Calculated properties

B-diniobium pentoxide, Sb dopant on a Nb site by HSE06 hybrid DFT (remark: this charge state isn't settled) -> dNN(Sb–O) at q = +2 1.88 Å, magnitude of the Sb displacement from its lattice site for defect charge +2 0.18 Å, dNN(Sb–O) at q = +1 1.94 Å, magnitude of the Sb displacement from its lattice site for defect charge +1 0.23 Å, dNN(Sb–O) at q = 0 1.91 Å, magnitude of the Sb displacement from its lattice site for defect charge 0 0.14 Å
cubic dysprosium sesquioxide, Sb dopant on a Dy site, site 8a, first coordination shell 6 × O, average site–O distance 2.28 Å by r2SCAN meta-GGA -> dNN(Sb–O) at q = +2 2.03 Å, magnitude of the Sb displacement from its lattice site for defect charge +2 0.01 Å